Simulation summary

AgGe2InO6 [#146] by SevenNet-0 (machine-learned potential) -> volume 11.1 Å³ per atom
AgCo2Ni3 [#123], +0.75% biaxial strain in the (001) plane by EAM (force field) -> volume 12.3 Å³ per atom
Ta2WZn [#123] by PET-OMat-S (machine-learned potential) -> volume 16.7 Å³ per atom
GaIn2Te3 [#164], +1% biaxial strain in the (0001) plane by PET-MAD-S 1.6 (machine-learned potential) -> volume 28.9 Å³ per atom